Relaxed structures from a DFT study of CF adsorbed on Ru(0001) precovered with 3.9 O per nm²

They can include metastable forms and reference structures, such as a clean host or a free molecule. Learned potentials proposed many of the starting structures, and made any amorphous part.

A slab (CFO4Ru64), relaxed in rev-vdW-DF2 with the first 32 atoms held:
70
Lattice="10.8425 0 0 -5.4212 9.3898 0 0 0 22.5" pbc="T T F"
Ru 0 1.565 6
Ru 2.711 1.565 6
Ru 5.421 1.565 6
Ru 8.132 1.565 6
Ru -1.355 3.912 6
Ru 1.355 3.912 6
Ru 4.066 3.912 6
Ru 6.777 3.912 6
Ru -2.711 6.26 6
Ru 0 6.26 6
Ru 2.711 6.26 6
Ru 5.421 6.26 6
Ru -4.066 8.607 6
Ru -1.355 8.607 6
Ru 1.355 8.607 6
Ru 4.066 8.607 6
Ru 1.355 0.783 8.138
Ru 4.066 0.783 8.138
Ru 6.777 0.783 8.138
Ru 9.487 0.783 8.138
Ru 0 3.13 8.138
Ru 2.711 3.13 8.138
Ru 5.421 3.13 8.138
Ru 8.132 3.13 8.138
Ru -1.355 5.477 8.138
Ru 1.355 5.477 8.138
Ru 4.066 5.477 8.138
Ru 6.777 5.477 8.138
Ru -2.711 7.825 8.138
Ru 0 7.825 8.138
Ru 2.711 7.825 8.138
Ru 5.421 7.825 8.138
Ru -2.703 6.254 10.238
Ru 2.715 1.536 10.295
Ru 8.136 1.538 10.257
Ru 0.001 1.553 10.253
Ru 5.434 1.554 10.254
Ru -1.338 3.926 10.3
Ru 1.353 3.924 10.277
Ru 4.069 3.921 10.278
Ru 6.759 3.931 10.298
Ru 0.002 6.248 10.283
Ru 5.428 6.249 10.283
Ru 2.716 6.26 10.262
Ru -4.039 8.616 10.294
Ru -1.38 8.619 10.293
Ru 1.367 8.616 10.277
Ru 4.054 8.62 10.28
Ru 2.71 3.142 12.305
Ru 0.022 7.84 12.305
Ru 5.399 7.84 12.306
Ru 1.446 0.733 12.395
Ru 3.985 0.738 12.395
Ru 6.811 0.735 12.444
Ru 9.459 0.743 12.443
Ru 0.027 3.218 12.383
Ru 5.392 3.219 12.385
Ru 8.13 3.155 12.365
Ru -1.283 5.422 12.393
Ru 6.712 5.428 12.391
Ru 1.298 5.458 12.406
Ru 4.132 5.453 12.404
Ru 2.71 7.839 12.396
Ru -2.711 7.907 12.399
O -2.705 6.256 13.534
O 0.108 1.594 13.555
O 5.329 1.597 13.557
C 2.715 6.246 13.627
O 8.136 1.658 13.654
F 2.72 6.24 14.965

A slab (CFO4Ru64), relaxed in rev-vdW-DF2 with the first 32 atoms held:
70
Lattice="10.8425 0 0 -5.4212 9.3898 0 0 0 22.5" pbc="T T F"
Ru 0 1.565 6
Ru 2.711 1.565 6
Ru 5.421 1.565 6
Ru 8.132 1.565 6
Ru -1.355 3.912 6
Ru 1.355 3.912 6
Ru 4.066 3.912 6
Ru 6.777 3.912 6
Ru -2.711 6.26 6
Ru 0 6.26 6
Ru 2.711 6.26 6
Ru 5.421 6.26 6
Ru -4.066 8.607 6
Ru -1.355 8.607 6
Ru 1.355 8.607 6
Ru 4.066 8.607 6
Ru 1.355 0.783 8.138
Ru 4.066 0.783 8.138
Ru 6.777 0.783 8.138
Ru 9.487 0.783 8.138
Ru 0 3.13 8.138
Ru 2.711 3.13 8.138
Ru 5.421 3.13 8.138
Ru 8.132 3.13 8.138
Ru -1.355 5.477 8.138
Ru 1.355 5.477 8.138
Ru 4.066 5.477 8.138
Ru 6.777 5.477 8.138
Ru -2.711 7.825 8.138
Ru 0 7.825 8.138
Ru 2.711 7.825 8.138
Ru 5.421 7.825 8.138
Ru 0.002 1.559 10.238
Ru -2.701 6.255 10.241
Ru 2.705 1.544 10.292
Ru 8.131 1.536 10.296
Ru 5.438 1.561 10.256
Ru -1.331 3.926 10.296
Ru 1.341 3.909 10.276
Ru 4.079 3.917 10.283
Ru 6.753 3.932 10.287
Ru 5.432 6.246 10.273
Ru -0.002 6.254 10.286
Ru 2.724 6.264 10.272
Ru -4.042 8.617 10.299
Ru -1.374 8.611 10.306
Ru 1.367 8.614 10.253
Ru 4.042 8.611 10.295
Ru 2.708 3.143 12.304
Ru 8.117 3.114 12.302
Ru 5.395 7.813 12.309
Ru 1.431 0.728 12.401
Ru 3.972 0.764 12.396
Ru 6.835 0.788 12.446
Ru 9.457 0.769 12.378
Ru -0.016 3.212 12.393
Ru 5.421 3.216 12.387
Ru -1.269 5.441 12.399
Ru 1.306 5.414 12.397
Ru 4.135 5.442 12.398
Ru 6.708 5.435 12.393
Ru -0.008 7.814 12.377
Ru -2.707 7.912 12.398
Ru 2.731 7.839 12.474
O -2.705 6.259 13.532
O 0.023 1.57 13.551
O 5.339 1.63 13.565
C 2.736 6.153 13.638
O 1.288 8.582 13.669
F 2.707 6.149 14.972

A slab (CFO4Ru64), relaxed in rev-vdW-DF2 with the first 32 atoms held:
70
Lattice="10.8425 0 0 -5.4212 9.3898 0 0 0 22.5" pbc="T T F"
Ru 0 1.565 6
Ru 2.711 1.565 6
Ru 5.421 1.565 6
Ru 8.132 1.565 6
Ru -1.355 3.912 6
Ru 1.355 3.912 6
Ru 4.066 3.912 6
Ru 6.777 3.912 6
Ru -2.711 6.26 6
Ru 0 6.26 6
Ru 2.711 6.26 6
Ru 5.421 6.26 6
Ru -4.066 8.607 6
Ru -1.355 8.607 6
Ru 1.355 8.607 6
Ru 4.066 8.607 6
Ru 1.355 0.783 8.138
Ru 4.066 0.783 8.138
Ru 6.777 0.783 8.138
Ru 9.487 0.783 8.138
Ru 0 3.13 8.138
Ru 2.711 3.13 8.138
Ru 5.421 3.13 8.138
Ru 8.132 3.13 8.138
Ru -1.355 5.477 8.138
Ru 1.355 5.477 8.138
Ru 4.066 5.477 8.138
Ru 6.777 5.477 8.138
Ru -2.711 7.825 8.138
Ru 0 7.825 8.138
Ru 2.711 7.825 8.138
Ru 5.421 7.825 8.138
Ru 5.426 1.559 10.232
Ru -1.343 3.92 10.246
Ru 2.712 1.546 10.285
Ru 0.017 1.571 10.291
Ru 8.113 1.562 10.277
Ru 1.347 3.916 10.265
Ru 4.079 3.915 10.289
Ru 6.766 3.902 10.303
Ru -0.003 6.247 10.281
Ru -2.69 6.264 10.263
Ru 2.715 6.256 10.26
Ru 5.41 6.273 10.293
Ru -4.046 8.605 10.251
Ru -1.381 8.615 10.306
Ru 1.365 8.607 10.284
Ru 4.065 8.59 10.265
Ru 9.426 0.747 12.307
Ru 2.653 3.112 12.316
Ru -0.012 7.798 12.315
Ru 6.848 0.748 12.386
Ru 4.03 0.759 12.38
Ru 1.364 0.871 12.394
Ru 0.078 3.093 12.393
Ru 8.124 3.087 12.362
Ru 5.428 3.213 12.395
Ru 6.701 5.434 12.396
Ru -1.323 5.505 12.443
Ru 1.337 5.47 12.391
Ru 4.125 5.453 12.409
Ru -2.667 7.848 12.447
Ru 5.375 7.844 12.372
Ru 2.716 7.882 12.402
O 5.431 1.569 13.54
O -1.321 3.814 13.577
O -2.797 6.211 13.626
C 2.714 6.269 13.62
O -4.129 8.685 13.586
F 2.711 6.266 14.958
